Simulation summary

Crystal, System, Theory, Remark, Binding energy (positive if bound) relative to 2 free H atoms (Fermi level at the VBM of orthorhombic HfO2) [eV]
V_O–2H complex near the o-HfO2(100)/a-SiO2 interface, 0.3 Å into the orthorhombic HfO2 from interface 1, HSE06, one site in one model; includes a wider rearrangement of the stack; the passivant doesn't stay bonded at the defect; its depth differs with its charge; not checked against measurements, 10.89